{"compound": "Cu2 Ga1 Se4 Tl1", "space_group": "I-4", "method": "DFT-r2SCAN", "density [g/cm³]": 6.274, "mean distance to the nearest neighbour [Å]": 2.450, "lattice constant a [Å]": 5.738, "lattice constant c [Å]": 11.53, "mean distance from Ga to its 4 nearest neighbours [Å]": 2.447, "mean distance from Tl to its 4 nearest neighbours [Å]": 2.696}
{"compound": "Ag1 Cu2 W1", "space_group": "P4/mmm", "method": "DFT-PBEsol", "formation energy [eV/atom]": 0.24}
{"compound": "ordered Zn0.75Cd0.25S0.25Se0.5Te0.25", "space_group": "P1", "system": "+0.8% uniaxial strain along [001]", "method": "DFT-r2SCAN", "remark": "without LO-TO splitting", "highest zone-center phonon [cm-1]": 286}
{"compound": "Ge3 S4 Se2", "space_group": "C2/m", "method": "r2SCAN+D3(BJ)", "mean distance from the Ge site to its 6 nearest neighbours [Å]": 2.453}
{"compound": "Ba2 Cu1 Ni1", "space_group": "R3m", "method": "DFT-PBEsol", "remark": "without LO-TO splitting", "highest zone-center phonon [cm-1]": 175}
{"compound": "C2 Cu1 Na1", "space_group": "P4/mmm", "method": "DFT-r2SCAN", "hole mass (harmonic mean over directions) [m_e]": 1.607}
{"compound": "Cu1 Nb1 O3", "space_group": "C2/m", "method": "DFT-r2SCAN", "lowest optical phonon at the zone centre (negative if imaginary) [cm⁻¹]": 37.65}
{"compound": "Ag1 Si1 Y2", "space_group": "Amm2", "method": "WC", "density of states within about 0.2 eV of the Fermi level [states/eV per atom]": 0.782, "mean Fermi velocity [10⁵ m/s]": 2.514}
{"compound": "N2 Ta1 Ti1", "space_group": "P31m", "method": "DFT-r2SCAN", "formation energy [eV/atom]": -1.49}
{"compound": "Cd2 Mg3 Sr1", "space_group": "P6/mmm", "method": "HSE12", "density of states within about 0.2 eV of the Fermi level [states/eV per atom]": 0.392}
{"compound": "Mg1 Pd3 Sc2", "space_group": "P4/mmm", "system": "+3.6% uniaxial strain along [110], other dimensions held", "method": "DFT-PBEsol", "remark": "without LO-TO splitting", "highest zone-center phonon [cm-1]": 271}
{"compound": "Cs2TeCl4Br2", "space_group": "I4/mmm", "method": "WC", "lowest optical phonon at the zone centre (negative if imaginary) [cm⁻¹]": 30.79}